compound; symmetry; system; theory; remark; result
Zr2MoGe2; P4/mbm; (100) surface, 6.8 Å film; DFT-r2SCAN; -; "mean nearest-neighbour (NN) spacing 2.677 angstrom; separation of the film's two opposite outermost atomic planes 5.627 angstrom; smallest interatomic separation 2.633 angstrom"
tetragonal BiMgRb (100); P4/nmm; 9.9 Å thick film; WC; doubtful: it includes the strain energy of another functional's geometry; surface energy σ 0.39 J/m2
Zr6Ga2Al; -; (10-10) film, about 13 Å thick (on the ordered crystal's own axes), with Si for the outermost Ga; DFT-PBEsol; -; DOS near EF (about ±0.2 eV) 1.254 states/eV per atom
rhombohedral Ga4Ir2RuSr; R-3m; Cu substitutional on Ru, 1-in-4 replacement; DFT-r2SCAN; -; energy of substitution 0.48 eV
tetragonal Al2GeTe (110); I-42d; 14.8 Å thick film; DFT-HSE06; -; "mean nearest-neighbour (NN) spacing 2.515 angstrom; separation of the film's two opposite outermost atomic planes 13.54 angstrom; smallest interatomic separation 2.437 angstrom"
monoclinic MgRh2Sn2Y; C2/m; -; optB88-vdW; -; DOS near EF (about ±0.4 eV) 0.517 states/eV per atom
tetragonal Co3NiPt4 (100); I4/mmm; 5.7 Å thick film; HISS; doubtful: it includes the strain energy of another functional's geometry; surface energy σ 1.87 J/m2
Sr2Pt5Ag5; Pmmm; -; DFT-r2SCAN; -; DOS near EF (about ±0.4 eV) 0.344 states/eV per atom